First-principles data

Formula	Symmetry	System	Theory	Result	experimental value
AgAl3P2Se2	P-4m2	on the lattice of AgAl3As2Se2	r2SCAN meta-GGA	electron effective mass m* 0.42 m₀	-
MnAu$_{4}$Mg$_{3}$	I4/mmm	+1.5% (001) biaxial strain	MS-PBEl	density of electronic states g(E) within roughly 0.2 eV on either side of the Fermi level 0.323 states/eV per atom; DOS spin polarization near E$_{F}$ -14.77 %; maximum atom-resolved spin moment 4.124 Bohr magnetons	-
VNi3	P63/mmc	on the lattice of NbNi3	LAK	calculated energy band gap 0.00 eV	-
HfTa2C	Cmcm	-	r2SCAN meta-GGA	density of electronic states g(E) within roughly 0.4 eV on either side of the Fermi level 0.442 states/eV per atom; relative energy taking the Cmmm atomic ordering with 67% unlike-species pairs as zero 139.6 meV per atom	-
Fe$_{13}$Ga$_{3}$	Amm2	pressurized to 2.5 GPa	TASK	density of electronic states g(E) within roughly 0.4 eV on either side of the Fermi level 0.471 states/eV per atom; DOS spin polarization near E$_{F}$ -44.65 %; maximum atom-resolved spin moment 2.856 Bohr magnetons	-
InZnVF$_{6}$	P312	(10$\bar{1}$1)-layered antiferromagnetic order	GGA-PBEsol	V/N 15.9 Å³ per atom	-
fcc Ar	Fm-3m	-	GLLB-SC	electron effective mass m* 0.65 m₀	electron mass = 0.45 m_e (solid, from Wannier series of methyl iodide impurity, impurity absorption spectra)
TiAu$_{6}$In	C2/m	-	optPBE-vdW	V/N 18.4 Å³ per atom	-